Simulation summary

Formula  Symmetry  Case  Method  Remark  Result
Sr2SH2  P-3m1  -  WC  -  orientationally averaged effective hole mass (harmonic average) 0.548 m_e; optical transition energy (median) 6.234 eV
C$_6$H$_4$Br$_2$O$_2$Se  #7  at a pressure of 1 GPa  r²SCAN+D3(BJ)-ATM  doubtful  orientationally averaged effective hole mass (harmonic average) 4.391 m_e
AlGa$_2$ScN$_4$  #82  -  r²SCAN-L  -  orientationally averaged effective hole mass (harmonic average) 2.830 m_e
ZrPbP$_2$O$_8$  #12  -  LDA  doubtful  orientationally averaged effective hole mass (harmonic average) 2.977 m_e
AuK$_2$Cs$_3$Sb$_2$  #166  -  r2SCAN  -  orientationally averaged effective hole mass (harmonic average) 0.972 m_e
LaFCl$_2$  #160  uniaxial strain ∥ [1$\bar{1}$00]: +1.5%  HSE06+D3  doubtful: the cell may not be fully relaxed  orientationally averaged effective hole mass (harmonic average) 1.250 m_e
YScInN3  Imm2  +1.5% uniaxial strain along [001]  MS2  doubtful  orientationally averaged effective hole mass (harmonic average) 0.618 m_e
RuN3O3Br  P63mc  -  LDA  doubtful  orientationally averaged effective hole mass (harmonic average) 2.377 m_e
2H-CuScO$_2$  -  uniaxial strain ∥ [0001]: +1.5%  GLLB-SC  doubtful  orientationally averaged effective hole mass (harmonic average) 5.760 m_e
ZnPbS$_2$O$_8$  #147  -  TASK  -  orientationally averaged effective hole mass (harmonic average) 2.322 m_e
C2H4N2NiS4  P21/c  -  r²SCAN+rVV10  doubtful  orientationally averaged effective hole mass (harmonic average) 6.897 m_e
XeF$_4$ (xenon(IV) fluoride)  #87  at a pressure of 4 GPa  r²SCAN+D3(BJ)-ATM  -  orientationally averaged effective hole mass (harmonic average) 2.176 m_e
C$_2$H$_8$FN$_4$O$_4$P  #9  uniaxial strain ∥ [001]: -0.5%  r²SCAN+rVV10  doubtful  orientationally averaged effective hole mass (harmonic average) 9.287 m_e
TaYS$_4$  #10  -  BEEF-vdW  -  orientationally averaged effective hole mass (harmonic average) 0.371 m_e
C$_{10}$H$_6$Te$_2$  #2  at a pressure of 0.5 GPa  r²SCAN+D3(BJ)  -  orientationally averaged effective hole mass (harmonic average) 1.554 m_e
PtSn$_2$HfSe$_8$  #156  -  r²SCAN+rVV10  -  orientationally averaged effective hole mass (harmonic average) 1.358 m_e
CBr$_3$F$_3$Ge  #12  -  SOGGA11  -  orientationally averaged effective hole mass (harmonic average) 2.712 m_e
IrSbP  P21/c  +1.6% biaxial strain in the (001) plane, other dimensions held  TASK  doubtful  orientationally averaged effective hole mass (harmonic average) 0.298 m_e
PbZrSr$_2$O$_6$  #12  -  SOGGA11  doubtful  orientationally averaged effective hole mass (harmonic average) 2.248 m_e
C7H8Se  P21  -  PBEsol+D3(BJ)  -  orientationally averaged effective hole mass (harmonic average) 2.966 m_e
NbHfCaNaO$_6$  #216  using the NaSrHfNbO$_6$ cell parameters  PBEsol  doubtful  orientationally averaged effective hole mass (harmonic average) 1.462 m_e
CS$_2$ (carbon bisulfide)  #136  -  PBEsol+D3  doubtful  orientationally averaged effective hole mass (harmonic average) 1.095 m_e
Zn$_4$Cd$_2$S$_5$Te  #143  -3% (0001) biaxial strain  r2SCAN  -  orientationally averaged effective hole mass (harmonic average) 0.414 m_e; energy relative to the unstrained structure 17.56 meV/atom; ⟨σ$_∥$⟩ (tension positive) -4.058 GPa
TiBa$_2$OS$_3$  #71  -  PBEsol  -  orientationally averaged effective hole mass (harmonic average) 0.583 m_e; VRH shear modulus G 36.01 GPa; Young's modulus E in the Hill approximation 93.08 GPa; Poisson's ratio (Voigt–Reuss–Hill average) 0.292; longitudinal acoustic velocity (polycrystalline average) 5.093 km s⁻¹